Computed values

Formula  Case  Functional  Remark  Energy of reactive adsorption from the gas phase, negative for exothermic adsorption [eV]
XeF2 adsorbed on bare Si0.5Ge0.5(100), with buckled dimers (p(2×2))  coverage 0.82 per nm², reacted: split into Xe (unbound) and 2 × F (on Si), 2 Xe-F bonds opened  RPBE-D3//r²SCAN+rVV10  the same calculation in r2SCAN+rVV10 missed its lab check; one random arrangement of the alloy  -7.22
HfCp2Me2 adsorbed on dried amorphous SiO2, with strained, exposed Si and 1.4 free OH per nm²  coverage 0.69 per nm², reacted: split into HfC11H13 (on O) and CH3 (on Si), 1 Hf-C bond opened  rev-vdW-DF2//r²SCAN+rVV10  the same calculation in r2SCAN+rVV10 missed its lab check; one small patch, and a learned potential made the glass; the surface is metastable, as it has a lower form; other products may be lower  -4.04